| crystal | case | functional | remark | result |
|---|---|---|---|---|
| Cu (111), bare | reaction HfI4 → HfI3* + I* at a full inhibitor layer of acetic acid (bound by AcOH → C2H3O2* + ½ H2; 6.7 per nm²), 1.48 nm² surface unit cell | optB88-vdW//r²SCAN+rVV10 | not checked against measurements; a higher saddle may lie on the way; from a constrained structure, not a true saddle; the inhibitors move aside, over an unknown barrier; the top may be a constrained point on the way into the layer | transition-state energy (relative to the separated reactants) 0.15 eV; shift of the transition-state energy by the inhibitor (inhibited less uninhibited surface, each at its best site) 2.11 eV |
| W (110), bare | reaction [C5H4N]* + Ru(tmm)(CO)3 → [C5H4N]Ru(tmm)(CO)2* + CO (Ru(tmm)(CO)3 = tricarbonyl(trimethylenemethane)ruthenium) at a full inhibitor layer of pyridine (bound by pyridine → C5H4N* + ½ H2; 4.7 per nm²), less one molecule per cell,, 1.48 nm² surface unit cell | rev-vdW-DF2//r²SCAN+rVV10 | not checked against measurements; a structure isn't fully relaxed; from a constrained structure, not a true saddle; the true top may be higher | transition-state energy (relative to the separated reactants) 0.71 eV; activation barrier (from the adsorbed state) 1.39 eV |
| amorphous SiO2 with 4.1 OH per nm² | reaction [C2H3O2]* + MoOCl4 → Cl* + [C2H3O2]MoOCl3 at a full inhibitor layer of acetic acid (bound by AcOH + OH* → C2H3O2* + H2O; 3.4 per nm²), 1.45 nm² cell | optB88-vdW//r²SCAN+rVV10 | not checked against measurements; an unconfirmed saddle; one patch of a glass that a learned potential made; the slab has a lower form | transition-state energy (relative to the separated reactants) 0.57 eV; activation barrier (from the adsorbed state) 1.68 eV |
| amorphous HfO2 with 6.7 OH/nm² | reaction O-[C3H7Cl2Si]* + Hf(NMe2)4 → O-Hf(NMe2)3* + [C3H7Cl2Si]NMe2* (Hf(NMe2)4 = tetrakis(dimethylamido)hafnium) at a full inhibitor layer of trichloro(propyl)silane (bound by Si(nPr)Cl3 + H* → SiC3H7Cl2* + HCl; 2.5 per nm²), 1.19 nm² surface unit cell | rev-vdW-DF2//r²SCAN+rVV10 | not checked against measurements; one patch of a glass that a learned potential made | transition-state energy (relative to the separated reactants) 1.95 eV; activation barrier (from the adsorbed state) 2.71 eV |
| Ru (0001), bare | reaction Ta(NMe2)5 → Ta(NMe2)4* + NMe2* (Ta(NMe2)5 = pentakis(dimethylamido)tantalum) at a full inhibitor layer of acetic acid (bound by AcOH → C2H3O2* + ½ H2; 7.6 per nm²), less one molecule per cell,, 1.57 nm² surface unit cell | rev-vdW-DF2//r²SCAN+rVV10 | not checked against measurements; a surface atom is drawn up, over an unknown barrier; from a constrained structure, not a true saddle | transition-state energy (relative to the separated reactants) 6.59 eV; activation barrier (from the adsorbed state) 7.11 eV; shift of the transition-state energy by the inhibitor (inhibited less uninhibited surface, each at its best site) 8.18 eV |
| amorphous Si3N4 film surface with NH2 and NH site densities of 4.3 and 4.3 nm⁻², respectively | reaction MeSO3H → O3SMe* + H* (by O-H scission, opening one of the surface's Si-N bonds; MeSO3H = methanesulfonic acid), 1.16 nm² surface unit cell | optB88-vdW//r²SCAN+rVV10 | r2SCAN+rVV10 missed its lab check on barriers; a higher saddle may lie on the way; its edge-sharing tetrahedra may be unusually reactive; one patch of a glass that a learned potential made; the slab has a lower form | transition-state energy (relative to the separated reactants) -1.29 eV; largest barrier from a minimum on the path itself 0.36 eV |
| amorphous Al2O3 with 7.2 OH per nm² | reaction [C2F3O2]* + Mo(CO)6 → [C2F3O2]Mo(CO)5* + CO at a full inhibitor layer of CF3COOH (bound by CF3COOH + OH* → C2O2F3* + H2O; 3.6 per nm²), less one molecule per cell,, 1.11 nm² cell | HSE06-D3(BJ)//r²SCAN+rVV10 | not checked against measurements; one patch of a glass that a learned potential made; the slab has a lower form | transition-state energy (relative to the separated reactants) 0.56 eV; activation barrier (from the adsorbed state) 1.51 eV; reaction energy (from the separated reactants to the adsorbed products) 0.39 eV; reaction energy (from the separated reactants to the separated products) 0.63 eV |